DFT results

Calculations on the reactant complex of the gas-phase protolysis MoO(CH3O)3Cl + CH3OH → MoO(CH3O)4 + HCl (singlet) with ωB97X-D3(BJ) yield a S_rel (298 K, 1 bar, separated reactants as zero) of -167.7 J/(mol K) and an overall charge on the first reactant's atoms by Hirshfeld (stockholder) partitioning of -0.12 e.
Calculations on the aqueous cleavage of the Si-O bond of Si-OH at a corner of the cube Si8O12, whose other corners bear H (a cluster model of SiO2) by water (helped by H3PO4) (3 further explicit waters, etchant at 1 mol/L, associative path) with PBE0-D3(BJ)/SMD//B3LYP-D4 (remark: this method missed its lab check) yield a Gibbs free energy barrier at 25 °C (largest rise from the reactants or any preceding minimum) of 79.3 kJ mol⁻¹ and a per-bond log10 TST rate (rate in s⁻¹) for 1 M etchant at T = 25 °C of -1.1.